Computed values

According to r2SCAN molecular dynamics, a recoiling C atom in C in Fd-3m (bonded to 4 C, 184-atom cell at 0 K, kicked along [0.69 1 -0.38], 54° from pointing at a bonded neighbour, on a line that passes 0.8 Å from the C atom 4.3 Å ahead, one trajectory after a recoil of 46.9 eV) has a number of surviving C vacancies of 1, a number of surviving interstitials, off-site atoms and antisites of 2, a number of atoms that replaced another atom of the same element of 0.00 and a final PKA displacement of 3.8 angstrom. At the r2SCAN molecular dynamics level, a recoiling Si atom in silicon carbide in P6_3mc (4H, one of the symmetry-inequivalent sites, CN = 4 (C), 192-atom box, 0 K, E_PKA = 24.8 eV, directed toward a NN ~3° off the bond line, 3° to the closest NN direction, 109° to c, impact parameter b = 0.1 Å for C at 1.9 Å downrange, single run) shows a number of surviving C vacancies of 1, a number of surviving Si vacancies of 0.00, a number of surviving interstitials, off-site atoms and antisites of 2, a number of atoms that replaced another atom of the same element of 0.00 and a final PKA displacement of 0.2 angstrom.